Simulation summary

the perovskite polymorph of PbTiO$_3$ (biaxially strained (110) film, ε = +2%, space group P1, pseudo-cubic frame with a ≤ b) was studied in DFT-LDA (remark: the same calculation in PBEsol on the r2SCAN+rVV10 structure missed its lab check; one mode may be slightly unstable), where its a-axis high-frequency permittivity ε$_∞$ equals 7.63, its ε^∞_bb equals 7.33 and its optical-frequency dielectric constant for E ∥ c equals 7.30.